First-principles data

Formula & Case & Functional & Remark & Result \\
\hline
wurtzite AlN:Zn (18.8% of cation sites) with compensating N vacancies (6.25% of N sites) & fully relaxed, one Al$_{39}$Zn$_9$N$_{45}$ SQS, lowest unconstrained polarization switching pathway found for 48 f.u. & HSE06 on r²SCAN+rVV10 geometries & - & computed E$_g$ (at the transition state) 2.34 eV \\
amorphous Ga$_2$O$_3$ & O atom (bonded to 3 Ga; 2.54 Å from the defect) at interstitial H (charge -1; as a hydroxyl; nearest metals Ga at 2.4 Å, Ga at 2.4 Å, Ga at 2.8 Å, Ga at 3.2 Å and Ga at 3.4 Å) & DFT (r2SCAN) & such values missed their lab check; a learned potential made the glass; metals trap two of the electrons, and in HSE06 such forms are almost never as stable as charge +1; includes a lasting rearrangement of the glass & ¹⁷O NMR quadrupolar coupling parameter C_Q 5.27 MHz; quadrupole asymmetry parameter η 0.49 \\
gaseous [AlH2Br]2 & - & PBE0-D3(BJ) & - & dipole moment 1.37 D; ε$_{HOMO}$ -8.48 eV; computed energy difference between the LUMO and the HOMO 7.37 eV; zero-point vibrational correction 84.1 kJ mol⁻¹; entropy at 298 K and standard pressure 379 J/(mol K); strongest infrared absorption peak, harmonic wavenumber 1621 1/cm \\
gas-phase dissociation Zn(OH)(iPr-amd)⁻ → Zn(iPr-amd)⁻ + OH & iPr-amd: N,N'-diisopropylacetamidinato & ωB97M-V//ωB97X-D3(BJ) & not checked against measurements; the ion is at best metastable; a dipole-bound anion wouldn't show in this basis & energy change on dissociation at 0 K 3.05 eV \\
sinoite (Si$_2$N$_2$O) & N$_{\mathrm{O}}$-V$_{\mathrm{O}}$ associate, charge +2, spin 1/2, about Cs symmetry, nucleus: Si with 1 O at 1.62 Å and 3 N at 1.71 to 1.73 Å, 3.88 Å from the atom with the most spin, mean of 2 alike & DD-PBE0 on HSE06 geometries & - & spin density integrated over the atom's Voronoi cell 0.000 electrons \\
a-HfO$_2$ with 6.7 surface OH sites per nm² & band of the bend of OH bonded to two Hf (the 4th highest in wavenumber of 5 such; 2 modes per cell), simulation cell of 1.2 nm² & r²SCAN+rVV10 & such values missed their lab check in r2SCAN+rVV10; one small patch, and a learned potential made the glass & lower end of the band's harmonic frequency range 719 1/cm; harmonic frequency ω of the band's highest-frequency mode 739 1/cm; harmonic wavenumber ν̃ probed by a surface-normal electric field 723 1/cm; harmonic wavenumber ν̃ probed by an in-plane electric field 737 1/cm \\
Mo(110), with half a layer of O in threefold hollows (2×1) & C atom (bonded to 2 C and S) of intact adsorbed PhSH, coverage 0.89 per nm² & r²SCAN ΔSCF on r²SCAN+rVV10 geometries & not checked against measurements & core-level C 1s binding-energy shift (relative to C bonded to 2 C and S in gaseous PhSH, after adding the adsorbate-free surface's work function) -0.95 eV; initial-state part of the C 1s shift (relative to C bonded to 2 C and S in gaseous PhSH, after adding the adsorbate-free surface's work function) 1.26 eV; final-state (screening) part of the C 1s shift (relative to C bonded to 2 C and S in gaseous PhSH, after adding the adsorbate-free surface's work function) -2.21 eV \\
near-interface V_N in a pseudomorphic Al$_{0.25}$Ga$_{0.75}$N/GaN(0001) heterostructure & 1.6 Å into GaN from interface 1, Ga-face GaN (0001) / Al$_{0.25}$Ga$_{0.75}$N, 4-fold Ga coordination & hybrid DFT (HSE06) & one site in one model & net spin magnetic moment in charge state +1 0.00 Bohr magnetons; minimum Ga–Ga distance across the vacancy (q = +1) 3.20 Å \\
dissociative electron attachment to gas-phase SnCl$_2$(py) yielding Cl⁻ and SnCl(py) & py: pyridine & PBE0-D3(BJ)//ωB97X-D3(BJ) & not checked against measurements & thermochemical reaction threshold ΔE(0 K) 0.50 eV \\
gaseous CuCl(SMe2) & name: chloro(dimethyl sulfide)copper & ωB97M-V//ωB97X-D3(BJ) & - & ΔE for cation relaxation from the neutral equilibrium structure -0.11 eV \\
amorphous multicomponent oxide with In, Ga and Zn cations in a mole ratio of 2:2:1 & Ga atom (bonded to 6 O; 3.76 Å from the defect) at interstitial H (charge -1; as H on metal; nearest metals Zn at 1.9 Å, In at 1.9 Å, In at 2.1 Å, In at 3.2 Å and In at 3.3 Å) & HSE06 on r²SCAN geometries & such values missed their lab check; a learned potential made the glass; usually not the lowest form at this charge & ⁷¹Ga NMR quadrupolar coupling parameter C_Q 9.3 MHz \\
tetragonal Hf$_{0.5}$Zr$_{0.5}$O$_2$ in P42/nmc with Al at 6.25% and Si at 3.12% of the cation sites and O vacancies at 1.56% of the O sites for charge neutrality & fully relaxed, single Zr$_{15}$Hf$_{14}$Al$_2$SiO$_{63}$ SQS & DFT (r2SCAN) & not checked against measurements; the tetragonal cell is distorted, and is tetragonal only on average & computed E$_g$ (counting any defect levels) 4.46 eV \\